Computed values

Compound; Case; Theory; Remark; Result
interstitial H in amorphous InGaZnO4 of low density (4.75 g/cm³); 168-atom sample no. 6, Fermi level at the conduction band minimum, against ½H2; HSE06 (relaxed in HSE06); "a learned potential made the glass; the activation energy is too high, to judge by measurements"; E_f + E_m (lowest formation energy, long-range migration barrier), q = +1 0.52 eV
(100)-oriented TiO2/ZrO2 superlattice in the rutile structure; 3/3 cation-plane sequence, zero-stress P2 structure, undistorted rutile reference frame; r2SCAN+rVV10; "not checked against measurements; the cell is polar, so this may be a frozen ferroelectric's response; undoped rutile TiO2 comes out much too soft"; ionic polarisation (point-charge model, formal valences) 21.2 μC cm⁻²
bare Pt(111); one impact of a neutral 6.8 eV Xe atom, incident at 45° from the normal, on a line that passes 0.70 Å from Pt at the top and 1.57 Å from Pt at the top, slab at 0 K, at the moment of the greatest force on the projectile; DFT (r2SCAN); "not checked against measurements; one trajectory, not a mean"; potential energy referenced to the undisturbed surface and a distant projectile 3.39 eV
pristine Mo(110); "MoO2Cl2 adsorbed on a full inhibitor layer of benzenethiol (bound by PhSH → C6H5* + S* + ½ H2; 2.0 per nm²), 1.54 nm² supercell"; rev-vdW-DF2//r2SCAN+rVV10; not checked against measurements; molecular adsorption energy (negative if bound) -1.85 eV
non-crystalline SiBCN with 8 atom % H (represented by Si28B24N54C8H10); one NH3 molecule, solute at rest in its lowest-energy site in one amorphous cell, centred 2.45 Å from the nearest atom of the solute-free host, minimum solute–host separation r(H–N) = 1.75 Å; r2SCAN+rVV10; "the glass is a bond-switching model; for the intact gas, which may also react with the glass"; "highest harmonic vibrational wavenumber of the guest in the rigid glass 3470 cm^-1; 2nd highest harmonic vibrational wavenumber of the guest in the rigid glass 3240 cm^-1; 3rd highest harmonic eigenfrequency of the guest with the glass immobilised 2780 cm^-1; 4th highest harmonic frequency of the guest (host atoms fixed) 1590 cm^-1; 5th highest harmonic frequency of the guest (host atoms fixed) 1590 cm^-1; 6th highest harmonic frequency of the guest (host atoms fixed) 1360 cm^-1"
gas-phase bond fission of NbS2 yielding NbS + S; -; r2SCAN-D4//ωB97X-D3(BJ); not checked against measurements; bond dissociation energy at 0 K 5.06 eV
Ti(HI)(NH)I3* formation from Ti(NH2)I4* on N/Ti-terminated TiN(100); -; RPBE//rev-vdW-DF2; further bonds break past the saddle; energy barrier for the surface reaction from the adsorbed initial state 1.17 eV
amorphous Si3N4 with 4.3 NH2 and 4.3 NH per nm²; "(cyclopentadienyl)tris(dimethylamido)hafnium adsorbed on a full inhibitor layer of trichloro(propyl)silane (bound by Si(nPr)Cl3 + H* → SiC3H7Cl2* + HCl; 2.6 per nm²), 1.16 nm² cell"; rev-vdW-DF2//r2SCAN+rVV10; "not checked against measurements; one patch of a glass that a learned potential made; the slab has a lower form"; molecular adsorption energy (negative if bound) -0.69 eV